Simulation summary

Q: What does PET-MAD-S 1.6 (machine-learned potential) give for ordered In₀.₄Al₀.₆P (I4̄m2, no. 119) (at 2 GPa)?
A: The lowest optical phonon frequency at Γ (imaginary shown as negative) is 59.72 1/cm.